* ordered Si$_{0.5}$Sn$_{0.5}$ [R$\bar{3}$m], Al atom occupying a Sn lattice site, Al doping level: 12.5%: GGA-PBE (remark: doubtful) density of states within about 0.4 eV of the Fermi level 0.192 states/eV per atom
* SnGeSi [P$\bar{3}$m1], P atom occupying a Si lattice site, P doping level: 25%: SCAN (remark: doubtful) density of states within about 0.4 eV of the Fermi level 0.126 states/eV per atom